Calculated properties

At the r²SCAN level, Ta3Mo2CrN6 (P3m1) (under biaxial strain of -0.5% in the (0001) plane) shows a DOS near EF (about ±0.4 eV) of 0.413 states/eV per atom.
At the DFT-LDA level, a sheet of SnPtS4 (+3% uniaxial strain along a shortest lattice vector, other dimensions held) shows a calculated minimum direct band gap of 1.553 eV.
At the TPSS level, WAg (Cmmm) (remark: doubtful: it relaxed to a cell whose proportions differ from the given one's by over 8%) shows a volume of 16 Å3/atom.
At the GGA-PBEsol level, GeTiO3 (R-3) (under biaxial strain of -1% in the (0001) plane) shows a calculated energy band gap of 1.1 eV.
At the r²SCAN level, HfAg3C (Pm-3m) shows an incompressibility of 136 GPa.
According to PBE+U, NbWO4 (Cmmm) has a calculated energy band gap of 0.0 eV.
At the GGA-PBE level, GaC (P63/mmc) (on the lattice of NbC) shows an average nearest-neighbor distance of 2.139 Å and a mean distance d_avg of the 5 nearest atoms from the Ga site of 2.172 Å.
At the PBE+D3(BJ) level, WMoS2Se2 (Pm) (+2% biaxial (001) strain at constant perpendicular cell length) shows an electron band mass of 0.71 m0.